| crystal | symmetry | system | method | remark | result |
|---|---|---|---|---|---|
| aqueous cleavage of the Si-Si bond of Si(OSiH3)(SiH3)(OH)-SiH3 (a cluster model of silicon with oxygen) by HF2⁻ | - | associative pathway, 3 additional explicit waters, etchant concentration 1 mol/L | B3LYP-D4/C-PCM | this method missed its lab check | ΔG(lower → upper point) at T = 25 °C using the barrier-determining pair from ωB97M-V 75.3 kJ/mol |
| Si(100)-(2×1), with one NH2 and one H on each dimer, and every NH2 on the same side of the row | - | band of the rock of CH3 bonded to Si (the 2nd highest in wavenumber of 3 such; 2 modes per cell) at the reacting site after the step N-H* + SiMe3(NMe2) → N-SiMe3* + HNMe2, 1.2 nm² cell | rev-vdW-DF2 | not checked against measurements; the product may have lower forms | surface-normal component of the infrared intensity per cell 6.8 km/mol |
| neutral Re atom interacting with a neutral Hg atom in vacuum | - | energy: CM frame, scattering: classical, potential: repulsive part, state: lowest found | scalar-relativistic r²SCAN | not checked against measurements | transport cross-section σ_tr at E = 100 eV 5.79 Å²; transport cross-section σ_tr at E = 300 eV 3.80 Å²; transport cross-section σ_tr at E = 1000 eV 2.27 Å²; transport cross-section σ_tr at E = 3000 eV 1.33 Å² |
| (0001) face of beta-Si3N4 carrying 6.0 NH2 sites and 6.0 NH sites per nm² | - | band of the symmetric N-H stretch of weakly hydrogen-bonded NH2 bonded to Si (one mode per cell) at the reacting site after the step N-H* + HfCp(NMe2)3 → N-Hf(C5H5)(NMe2)2* + HNMe2, 1.5 nm² per periodic cell | r²SCAN+rVV10 | not checked against measurements; the product may have lower forms | surface-normal component of the infrared intensity per cell 2.7 km/mol |
| Cu(111)/bcc Ta(110) CSL heterointerface containing P | - | most stable site, one solute atom per 0.78 nm², matched at 14:10 surface cells, rotated by 10.2°, Ta strained by 3.1% and -2.7% | DFT (r2SCAN) | an idealized interface, with no sites tried inside the Ta | nearest Cu neighbour distance from the P solute 2.28 Å; nearest Ta neighbour distance from the P solute 2.49 Å; q_Bader of the P solute -0.95 e; V_Vor(P solute) 13.1 Å³ |
| PH3* → PH2* + H* on Ni/Si-terminated NiSi(111) | - | - | optB88-vdW//rev-vdW-DF2 | not checked against measurements | surface reaction energy ΔE, each adsorbate in its own cell -0.85 eV |
| zinc blende GeSi | - | gold substituting for germanium (Au_Ge), ordered structure, -1 charge state | hybrid DFT (HSE06) | rough, as its electronic state depends on the k-points; the force constants are rough | Au–Si stretching force constant for the 4 nearest Si neighbors 6.9 eV/Å² |
| amorphous indium gallium zinc oxide with an atomic ratio of In:Ga:Zn = 2:2:1 | - | In atom (bonded to 6 O; 3.24 Å from the defect) at interstitial H (charge +1; as a hydroxyl; nearest metals Ga at 2.5 Å, Ga at 2.5 Å, In at 2.6 Å, Ga at 2.7 Å and In at 3.1 Å) | DFT (r2SCAN) | not checked against measurements; a learned potential made the glass; without the cell's charged background, about 0.2 eV higher per unit of positive charge; with the core hole its sign may differ | initial-state In 1s core-level shift (CLS) from the mean In binding energy in the defect-free film -0.54 eV; initial-state chemical shift of the In 1s XPS binding energy from the same atom's defect-free value 0.10 eV |
| clean amorphous InGaZnO4 | - | surface O atom (bonded to Ga, Zn and In, and to In of the adsorbate; 1.9 Å below the adsorbate-free surface's top heavy atom) beside intact adsorbed In(NMe2)3, surface coverage 0.86 nm⁻² | r²SCAN on r²SCAN+rVV10 geometries | one small patch, and a learned potential made the glass | initial-state Bader charge of O (no core hole) -1.29 e; Bader atomic charge q(O) in the core-hole final state, hole charge counted -0.82 e |
| short-circuited Mo(110)/Pca2_1-Hf0.5Zr0.5O2(001)/Mo(110) heterostructure | - | 8 cation planes thick, ordered alloy, bcc Mo strained to fit the film, abrupt single-domain model, polarization counted from cubic fluorite, with 1/2 O added and 1/2 H added for each outermost cation at its top interface, polarized toward the top interface | PBEsol on r²SCAN+rVV10 geometries | not checked against measurements | Φ_n(top interface) − Φ_n(stoichiometric top interface) 0.09 eV |
| t-phase ZrO2 (space group P42/nmc) with 6.25 cation% Si and 6.25 cation% Ce | - | zero pressure, one Zr28Si2Ce2O64 SQS | r²SCAN+rVV10 | the tetragonal cell is distorted, and is tetragonal only on average; the cell is held, and may deform if free | average Born effective charge of Si 3.88 e; average Born effective charge of Zr 5.43 e; average Born effective charge of Ce 5.44 e; average Born effective charge of O -2.67 e |
| bare Ru(0001) surface | - | reaction [C2H3O2]* + Ru(dmbd)(CO)3 → [C2H3O2]Ru(dmbd)(CO)2* + CO (Ru(dmbd)(CO)3 = tricarbonyl(2,3-dimethylbutadiene)ruthenium) at a full inhibitor layer of acetic acid (bound by AcOH → C2H3O2* + ½ H2; 7.6 per nm²), less one molecule per cell,, surface cell area 1.57 nm², p = 10 Pa | transition-state theory on optB88-vdW//r²SCAN+rVV10 | not checked against measurements; from a constrained structure, not a true saddle; the true top may be higher; with estimated vibrations | log10 of the surface reaction rate constant relative to the adsorbed state, k in s⁻¹, T = 250 °C -12.5 |
| V2N | P-31m | vacancy-mediated migration of cobalt, occupying the V lattice site, associated with a missing V atom | RPBE on r²SCAN geometries | - | local magnetic moment on Co in the most stable configuration 0.0 Bohr magnetons |
| the reactant complex of the gas-phase oxidative addition Co(CO)2(NO) + Si2H6 → Co(SiH3)2(CO)2(NO) | - | singlet | PBE0-D3(BJ)//ωB97X-D3(BJ) | not checked against measurements; spin-contaminated | relative enthalpy at 298 K (vs. separated reactants) -69.4 kJ/mol |
| Mo(cyclo[C(CH2CH2)CHCHCHCH])(EtCp) adsorbed on Mo(110) | - | - | r²SCAN+rVV10//rev-vdW-DF2 | the same calculation in rev-vdW-DF2 missed its lab check | formation energy with Mo(s), CH4(g) and H2(g) as reference states 11.82 eV |
| amorphous Al2O3 with 7.2 OH per nm² | - | reaction O-H* + MoCl5 → O-MoCl4* + HCl at a full inhibitor layer of butyl(dimethylamino)dimethylsilane (bound by SiMe2(nBu)(NMe2) + H* → SiC6H15* + C2H7N; 2.7 per nm²), less one molecule per cell,, 1.11 nm² cell | HSE06-D3(BJ)//r²SCAN+rVV10 | not checked against measurements; one patch of a glass that a learned potential made; the reference layer relaxed to a lower form; the separated products may be too high; the slab has a lower form | ΔE_rxn (separated reactants → separated products) -0.92 eV |
| dissociation of adsorbed HCO into adsorbed CO and an adsorbed H atom on Si-terminated MnP-type RhSi(011) (axes b < a < c) | - | - | r²SCAN+rVV10//rev-vdW-DF2 | not checked against measurements | surface reaction energy ΔE, each adsorbate in its own cell -0.19 eV |
| polar o-phase (Pca21) HfO2 (111) film with 5 layers of metal ions and vacuum on both sides | - | bulk polarization along c, N in place of O on the positive termination and H⁺ bound to the negative one, 1 of each per 45 Å² cell | PBEsol on r²SCAN+rVV10 geometries | not checked against measurements; sensitive to the arrangement of H | vacuum level of the positively polarized surface relative to the negatively polarized surface 0.38 eV |
| amorphous indium gallium zinc oxide with an atomic ratio of In:Ga:Zn = 4:2:3 | - | O atom (bonded to 3 In and 1 Ga at 1.86 to 2.40 Å), no defects, quench #2 | LAK on r²SCAN geometries | such values missed their lab check; a learned potential made the glass | ¹⁷O quadrupole coupling C_Q (eQV_zz/h) 2.64 MHz |
| HfZrO4 | Pc | native oxygen interstitial (O_i), polar orthorhombic phase, Hf and Zr in alternate (001) planes, charge +1, spin 1/2, about C1 symmetry, nucleus: Hf with 7 O at 2.04 to 2.22 Å, 2.14 Å from the atom with the most spin | hybrid DFT (HSE06) | this charge is never the stable one; the isotropic part lacks core polarization | isotropic component of the ¹⁷⁷Hf hyperfine tensor -3.78 MHz; axial hyperfine constant b of hafnium-177 with A∥ = a + 2b 0.64 MHz |
| an O vacancy near the interface of SiO2 on 4H-SiC(1-100) | - | 0.3 Å into the amorphous SiO2 from interface 2, at a site bonded to 2 Si, Fermi level at the VBM of 4H-SiC, against O2 molecules | DFT (r2SCAN) | one site in one model; not checked against measurements | defect formation energy in charge state +2 6.00 eV; defect formation energy in charge state +1 5.85 eV; defect formation energy in charge state 0 5.67 eV |
| Rh(CH2CHCH2)* → Rh* + CH2CHCH2* step on aluminum/rhodium-terminated RhAl(110) | - | - | harmonic transition-state theory on rev-vdW-DF2 | this method missed its lab check on barriers; DFT didn't follow the whole path | base-10 logarithm of the forward reaction rate constant in s⁻¹ at 200 °C 2.6; base-10 logarithm of the forward reaction rate constant in s⁻¹ at 300 °C 4.4; base-10 logarithm of the forward reaction rate constant in s⁻¹ at 400 °C 5.7; log10 of the reverse rate coefficient in s⁻¹ per surface site at 300 °C, for unit coverages of the reacting species 6.9 |
| alpha-quartz SiO2 | P3221 | F on O's site next to a vacancy of Si, charge -3, C1 symmetry, local vibrational mode: the only one found about its light atoms, mainly a stretch of Si-F, in a phonon gap | HSE06 at r²SCAN's lattice | its lab check passed, but had no case like this; further local modes may be missing | harmonic wavenumber ν̃ 979 cm-1 |
| CH2CHC/ε-TaN(10-11) (N-terminated surface) | - | - | r²SCAN+rVV10//rev-vdW-DF2 | the same calculation in rev-vdW-DF2 missed its lab check | E_f (vs. CH4(g), H2(g)) 2.17 eV |
| a free-standing (110) film of 6 cation layers cut from anatase (I41/amd) TiO2 | - | bare | HSE06 on r²SCAN+rVV10 geometries | not checked against measurements; the k-mesh can miss a band edge | electron affinity E_vac − E_C (bulk E_C, avg. of both faces) 4.21 eV |
| amorphous In-Ga-Zn oxide (In:Ga:Zn = 2:1:1) | - | In atom (neighbours O at 2.07, 2.08, 2.12 and 2.25 Å; nearest metal Ga at 2.96 Å; 2.14 Å from the defect) with the most spin in its sphere at an O vacancy (charge +1; the missing O was bonded to 2 In and 1 Ga; nearest metals Ga at 1.8 Å, In at 2.1 Å, In at 2.4 Å, In at 2.8 Å and Ga at 3.4 Å) | HSE06 on r²SCAN geometries | not checked against measurements; a learned potential made the glass; this method's Ga and In couplings were 30 to 70% too small in two measured radicals; the isotropic part lacks core polarization; this form is never the stable one in HSE06 | isotropic hyperfine constant A_iso of ¹¹⁵In 2112 MHz; ¹¹⁵In hyperfine coupling tensor principal component (smallest in magnitude) 2034 MHz; ¹¹⁵In hyperfine coupling tensor principal component (intermediate in magnitude) 2037 MHz; principal value of A(¹¹⁵In) with the largest magnitude 2264 MHz |
| dissociation of adsorbed AlH(CH3)2Cl into Al(CH3)2Cl* and H* on Al-terminated Al3Ti(110) | - | - | optB88-vdW//rev-vdW-DF2 | the same calculation in rev-vdW-DF2 missed its lab check; no saddle was found on the path; the top lies below the separated reactants or products | E_a along the proposed path (from the adsorbed reactant) 0.09 eV |
| electron-induced ion-pair dissociation of gaseous Pt(CO)2(NH3) into NH3⁺ and Pt(CO)2⁻ | - | - | CCSD(T)//ωB97X-D3(BJ) | not checked against measurements | reaction threshold energy from thermochemistry at 0 K 9.67 eV |
| gas-phase pre-insertion complex of NbI5 and SiF2 leading to Nb(SiF2I)I4 | - | multiplicity = 1 | ωB97M-V//ωB97X-D3(BJ) | not checked against measurements | relative enthalpy at 298 K (vs. separated reactants) -30.9 kJ/mol |
| lone zirconium adatom on the graphene surface | - | - | DFT (PBEsol) | the same calculation in r2SCAN+rVV10 missed its lab check on barriers | hopping diffusion barrier E_hop along the lowest-barrier direction 0.662 eV |
| Rh (fcc) sigma-9 (221)[1-10] symmetric tilt boundary containing P | - | on a Rh site at a distance of 0.6 Å from the grain boundary plane, 1 solute atom per 0.87 nm² of boundary | DFT (r2SCAN) | this method missed its lab check | segregation energy from substitutional solution in bulk rhodium (negative when the solute is bound) -1.19 eV |
| [Ni(C3H4N2)(H2O)5]²⁺ complex in water | - | octahedral, triplet, ligand bound by 1 ring N, protonated at ring N; ligand, in any protonation state: imidazole | B3LYP-D4/C-PCM with 12 explicit outer waters | - | average distance from nickel to the nitrogen donor in the ligand's ring 2.049 Å; Ni–water bond distance (avg.) 2.113 Å; number of H-bonds donated to outer-shell waters 9; number of hydrogen bonds accepted from outer-sphere water molecules 2 |